Simulation summary

PbGeSe3 in Cm
functional: DFT-LDA
average distance from the Se site to its first coordination shell: 2.575 Å

InGaAl2Se6 in Pm
functional: DFT (PBEsol)
average distance from the Se site to its first coordination shell: 2.517 Å